First-principles data

formula; symmetry; case; method; result
IrMgSrGe2; #119; Vac_Ir×, 25 atoms per supercell, pure elements as reference; PET-OMat-S (machine-learned potential); E_form 1.0 eV
Cr3CN; #63; -; DFT-PBEsol; E_form -0.4 eV/atom